Simulation summary

According to harmonic transition-state theory on r2SCAN+rVV10//rev-vdW-DF2, H₂O* + I* → HI* + OH* over the Ni-terminated δ-Ni₂Si (100) surface (cell axes b < a < c) (remark: the same calculation in rev-vdW-DF2 missed its lab check on barriers) has a log₁₀(k_1/s⁻¹), forward step, per site with θ = 1 for each adsorbed reactant, T = 200 °C of -1.3, a log₁₀(k_1/s⁻¹), forward step, per site with θ = 1 for each adsorbed reactant, T = 300 °C of 0.9, a log₁₀(k_1/s⁻¹), forward step, per site with θ = 1 for each adsorbed reactant, T = 400 °C of 2.5 and a log10 k_b (s⁻¹ per site, unit coverages) at 300 °C of 11.7. According to harmonic transition-state theory on r2SCAN+rVV10//rev-vdW-DF2, acac(ads) + N₂H₄(ads) → Hacac(ads) + NH₂NH(ads) on Ru(101̄1) (Hacac: acetylacetone (enol), acac: acetylacetonate) (remark: the same calculation in rev-vdW-DF2 missed its lab check on barriers; the barrier may be too low, as DFT didn't follow the whole path) has a log₁₀(k_1/s⁻¹), forward step, per site with θ = 1 for each adsorbed reactant, T = 200 °C of 3.4, a log₁₀(k_1/s⁻¹), forward step, per site with θ = 1 for each adsorbed reactant, T = 300 °C of 5.1, a log₁₀(k_1/s⁻¹), forward step, per site with θ = 1 for each adsorbed reactant, T = 400 °C of 6.2 and a log10 k_b (s⁻¹ per site, unit coverages) at 300 °C of 5.4. At the harmonic transition-state theory on optB88-vdW//rev-vdW-DF2 level, the loss of one H atom from adsorbed CH₃C(CH₃)OH to the Rh(111) surface, leaving CH₃C(CH₂)OH* and H* (remark: the same calculation in rev-vdW-DF2 missed its lab check on barriers) shows a log10 k_fwd (s⁻¹) at 200 °C of 7.4, a log10 k_fwd (s⁻¹) at 300 °C of 8.4, a log10 k_fwd (s⁻¹) at 400 °C of 9.1 and a log10 k_b (s⁻¹ per site, unit coverages) at 300 °C of 6.3. According to harmonic transition-state theory on optB88-vdW//rev-vdW-DF2, the reaction Ni(tmeda)Cl2* + SiH3* → Ni(tmeda)Cl* + SiH3Cl* on Ni/Si-terminated NiSi(111) (tmeda: tetramethylethylenediamine) (remark: the same calculation in rev-vdW-DF2 missed its lab check on barriers; no saddle, as the path falls straight to the products; further bonds break past the saddle) has a log₁₀(k_1/s⁻¹), forward step, per site with θ = 1 for each adsorbed reactant, T = 200 °C of 2.1, a log₁₀(k_1/s⁻¹), forward step, per site with θ = 1 for each adsorbed reactant, T = 300 °C of 3.7, a log₁₀(k_1/s⁻¹), forward step, per site with θ = 1 for each adsorbed reactant, T = 400 °C of 4.8 and a log10 k_b (s⁻¹ per site, unit coverages) at 300 °C of -1.3. According to harmonic transition-state theory on r2SCAN+rVV10//rev-vdW-DF2, the reaction RuCl4* + Si* → RuCl3* + SiCl* on Ru/Si-terminated CsCl-type RuSi(110) (remark: the same calculation in rev-vdW-DF2 missed its lab check on barriers; the barrier may be too low, as DFT didn't follow the whole path) has a log₁₀(k_1/s⁻¹), forward step, per site with θ = 1 for each adsorbed reactant, T = 200 °C of 7.7, a log₁₀(k_1/s⁻¹), forward step, per site with θ = 1 for each adsorbed reactant, T = 300 °C of 8.5, a log₁₀(k_1/s⁻¹), forward step, per site with θ = 1 for each adsorbed reactant, T = 400 °C of 9.1 and a log10 k_b (s⁻¹ per site, unit coverages) at 300 °C of 1.5. According to harmonic transition-state theory on r2SCAN+rVV10//rev-vdW-DF2, the loss of one H atom from adsorbed CH₃CHCHCH₂ to the Ir(211) surface, leaving CH₂CHCHCH₂* and H* (remark: the same calculation in rev-vdW-DF2 missed its lab check on barriers) has a log10 k_fwd (s⁻¹) at 200 °C of 10.0, a log10 k_fwd (s⁻¹) at 300 °C of 10.5, a log10 k_fwd (s⁻¹) at 400 °C of 10.8 and a log10 k_b (s⁻¹ per site, unit coverages) at 300 °C of 3.7. At the harmonic transition-state theory on r2SCAN+rVV10//rev-vdW-DF2 level, the surface reaction NiCl₂(ads) + SiH₃(ads) → NiCl(ads) + SiH₃Cl(ads) on Si-terminated NiSi₂(111) (remark: the same calculation in rev-vdW-DF2 missed its lab check on barriers; the saddle is only one stage's, and another may be higher; DFT didn't follow the whole path) shows a log₁₀(k_1/s⁻¹), forward step, per site with θ = 1 for each adsorbed reactant, T = 200 °C of 2.9, a log₁₀(k_1/s⁻¹), forward step, per site with θ = 1 for each adsorbed reactant, T = 300 °C of 4.5, a log₁₀(k_1/s⁻¹), forward step, per site with θ = 1 for each adsorbed reactant, T = 400 °C of 5.6 and a log10 k_b (s⁻¹ per site, unit coverages) at 300 °C of 4.1. At the harmonic transition-state theory on RPBE//rev-vdW-DF2 level, the reaction Co(tmeda)Cl* → Co(tmeda)* + Cl* on Co/Si-terminated CoSi(100) (tmeda: tetramethylethylenediamine) shows a log10 k_fwd (s⁻¹) at 200 °C of 10.1, a log10 k_fwd (s⁻¹) at 300 °C of 10.6, a log10 k_fwd (s⁻¹) at 400 °C of 11.0 and a log10 k_b (s⁻¹ per site, unit coverages) at 300 °C of 12.0. At the harmonic transition-state theory on r2SCAN+rVV10//rev-vdW-DF2 level, the reaction Al(CH3)2F* → Al(CH3)2* + F* on Al-terminated γ-TiAl(110) (remark: the same calculation in rev-vdW-DF2 missed its lab check on barriers; the slab's lower magnetic state isn't used) shows a log10 k_fwd (s⁻¹) at 200 °C of 6.3, a log10 k_fwd (s⁻¹) at 300 °C of 7.5, a log10 k_fwd (s⁻¹) at 400 °C of 8.3, a log10 k_b (s⁻¹ per site, unit coverages) at 300 °C of 12.5 and a base-10 logarithm of the reactive sticking coefficient at 300 °C of 0.0. At the harmonic transition-state theory on RPBE//rev-vdW-DF2 level, the reaction Co(acac)* + O* → Co* + CH3C(O)2CHC(CH3)O* on Co(0001) (acac: acetylacetonate) (remark: only an estimate, as no saddle converged) shows a log₁₀(k_1/s⁻¹), forward step, per site with θ = 1 for each adsorbed reactant, T = 200 °C of -2.5, a log₁₀(k_1/s⁻¹), forward step, per site with θ = 1 for each adsorbed reactant, T = 300 °C of 0.1, a log₁₀(k_1/s⁻¹), forward step, per site with θ = 1 for each adsorbed reactant, T = 400 °C of 1.9 and a log10 k_b (s⁻¹ per site, unit coverages) at 300 °C of 8.6. At the harmonic transition-state theory on r2SCAN+rVV10//rev-vdW-DF2 level, Cu(111): CuO(acac)* -> CuO* + acac* (acac: acetylacetonate) (remark: the same calculation in rev-vdW-DF2 missed its lab check on barriers; an earlier saddle may be higher) shows a log10 k_fwd (s⁻¹) at 200 °C of 4.2, a log10 k_fwd (s⁻¹) at 300 °C of 5.8, a log10 k_fwd (s⁻¹) at 400 °C of 7.0 and a log10 k_b (s⁻¹ per site, unit coverages) at 300 °C of 12.5. According to harmonic transition-state theory on optB88-vdW//rev-vdW-DF2, the reaction SiO* → O* + Si* on Si-terminated hexagonal MoSi2(10-11) (remark: the same calculation in rev-vdW-DF2 missed its lab check on barriers) has a log10 k_fwd (s⁻¹) at 200 °C of 7.8, a log10 k_fwd (s⁻¹) at 300 °C of 8.7, a log10 k_fwd (s⁻¹) at 400 °C of 9.3, a log10 k_b (s⁻¹ per site, unit coverages) at 300 °C of 7.5 and a base-10 logarithm of the reactive sticking coefficient at 300 °C of 0.0. According to harmonic transition-state theory on rev-vdW-DF2, the reaction Mo((CH3)3CN)2(N(CH3)2)2* → Mo((CH3)3CN)2(CH3NCH2)(N(CH3)2)* + H* on Mo(110) precovered with 4.6 O per nm² (1.75 nm² cell) (remark: this method missed its lab check on clean surfaces' barriers; may be too fast, as any rise to the separated fragments isn't counted) has a log10 k_fwd (s⁻¹) at 200 °C of 9.4, a log10 k_fwd (s⁻¹) at 300 °C of 10.0, a log10 k_fwd (s⁻¹) at 400 °C of 10.5 and a log10 γ (reaction probability per gas-phase collision with the surface, no blocking by the layer, 300 °C) of 0.0. At the harmonic transition-state theory on rev-vdW-DF2 level, loss of one Cl atom from adsorbed AlCl₂ to the surface, forming AlCl* and Cl*, on Al-terminated CuAl₂(001) (θ phase) (remark: this method missed its lab check on barriers) shows a log10 k_fwd (s⁻¹) at 200 °C of 8.5, a log10 k_fwd (s⁻¹) at 300 °C of 9.3, a log10 k_fwd (s⁻¹) at 400 °C of 9.9 and a log10 k_b (s⁻¹ per site, unit coverages) at 300 °C of 10.8. According to harmonic transition-state theory on RPBE//rev-vdW-DF2, the splitting of surface-bound Mo(NH)Cl₃ into surface-bound MoNCl₃ and one hydrogen adatom on the (001) face of beta-Mo₂N terminated by molybdenum and nitrogen (remark: the program warned about an electronic state) has a log10 k_fwd (s⁻¹) at 200 °C of 3.4, a log10 k_fwd (s⁻¹) at 300 °C of 5.1 and a log10 k_fwd (s⁻¹) at 400 °C of 6.3. According to harmonic transition-state theory on optB88-vdW//rev-vdW-DF2, the dissociation of adsorbed CHCHCHC into adsorbed CCHCHC and H on the Al/Ir-terminated IrAl(110) surface (remark: the same calculation in rev-vdW-DF2 missed its lab check on barriers) has a log10 k_fwd (s⁻¹) at 200 °C of 9.2, a log10 k_fwd (s⁻¹) at 300 °C of 9.9, a log10 k_fwd (s⁻¹) at 400 °C of 10.3 and a log10 k_b (s⁻¹ per site, unit coverages) at 300 °C of 6.7. According to harmonic transition-state theory on optB88-vdW//rev-vdW-DF2, the reaction Co(Me-amd)* → Co(CH3NC(CH3)NCH2)* + H* on Al/Co-terminated CoAl(110) (Me-amd: N,N'-dimethylacetamidinate) (remark: the same calculation in rev-vdW-DF2 missed its lab check on barriers) has a log10 k_fwd (s⁻¹) at 200 °C of 9.9, a log10 k_fwd (s⁻¹) at 300 °C of 10.5 and a log10 k_fwd (s⁻¹) at 400 °C of 10.9. At the harmonic transition-state theory on optB88-vdW//rev-vdW-DF2 level, Mo–F bond cleavage in adsorbed MoF, leaving Mo* and F*, on Mo₃Si(110) with Si termination (remark: the same calculation in rev-vdW-DF2 missed its lab check on barriers; the saddle has no imaginary mode on a rigid slab; an earlier saddle may be higher) shows a log10 k_fwd (s⁻¹) at 200 °C of 1.1, a log10 k_fwd (s⁻¹) at 300 °C of 3.0, a log10 k_fwd (s⁻¹) at 400 °C of 4.3 and a log10 k_b (s⁻¹ per site, unit coverages) at 300 °C of 7.3. According to harmonic transition-state theory on optB88-vdW//rev-vdW-DF2, the reaction Rh(C2H4)(Cp)* → Rh(Cp)* + C2H4* on Si-terminated MnP-type RhSi(011) (axes b < a < c) (remark: the same calculation in rev-vdW-DF2 missed its lab check on barriers) has a log10 k_fwd (s⁻¹) at 200 °C of 9.3, a log10 k_fwd (s⁻¹) at 300 °C of 10.1, a log10 k_fwd (s⁻¹) at 400 °C of 10.7 and a log10 k_b (s⁻¹ per site, unit coverages) at 300 °C of 4.0. At the harmonic transition-state theory on rev-vdW-DF2 level, H–N bond cleavage in adsorbed NH, leaving H* and N*, on Al₃Ti(110) with Al termination (remark: this method missed its lab check on barriers) shows a log10 k_fwd (s⁻¹) at 200 °C of 1.0, a log10 k_fwd (s⁻¹) at 300 °C of 3.2, a log10 k_fwd (s⁻¹) at 400 °C of 4.7 and a log10 k_b (s⁻¹ per site, unit coverages) at 300 °C of 5.9. At the harmonic transition-state theory on RPBE//rev-vdW-DF2 level, *CHCHCHCCH → *CHCCHCHC + *H on NbSi₂(101̄2) (Si-terminated) shows a log10 k_fwd (s⁻¹) at 200 °C of 3.7, a log10 k_fwd (s⁻¹) at 300 °C of 5.3, a log10 k_fwd (s⁻¹) at 400 °C of 6.5 and a log10 k_b (s⁻¹ per site, unit coverages) at 300 °C of 6.0. At the harmonic transition-state theory on optB88-vdW//rev-vdW-DF2 level, the reaction cyclo[CH(SiCl2)CHCHCHCH]* → cyclo[CH(SiCl)CHCHCHCH]* + Cl* on Si-terminated ZrSi2(021) (axes c < a < b) (remark: the same calculation in rev-vdW-DF2 missed its lab check on barriers) shows a log10 k_fwd (s⁻¹) at 200 °C of 7.1, a log10 k_fwd (s⁻¹) at 300 °C of 8.3, a log10 k_fwd (s⁻¹) at 400 °C of 9.2 and a log10 k_b (s⁻¹ per site, unit coverages) at 300 °C of 4.1. At the harmonic transition-state theory on RPBE//rev-vdW-DF2 level, the dissociation of adsorbed CH₂NH into adsorbed CH₂N and H on the N/Ti-terminated TiN(100) surface shows a log10 k_fwd (s⁻¹) at 200 °C of 2.6, a log10 k_fwd (s⁻¹) at 300 °C of 4.4, a log10 k_fwd (s⁻¹) at 400 °C of 5.7, a log10 k_b (s⁻¹ per site, unit coverages) at 300 °C of 7.7 and a base-10 logarithm of the reactive sticking coefficient at 300 °C of -8.3. At the harmonic transition-state theory on rev-vdW-DF2 level, the dissociation of adsorbed AlF₂I into adsorbed AlFI and F on the Al/Rh-terminated RhAl(110) surface (remark: this method missed its lab check on barriers; a pose with a barely broken bond is lower) shows a log10 k_fwd (s⁻¹) at 200 °C of 7.0, a log10 k_fwd (s⁻¹) at 300 °C of 8.1, a log10 k_fwd (s⁻¹) at 400 °C of 8.9 and a log10 k_b (s⁻¹ per site, unit coverages) at 300 °C of 9.6.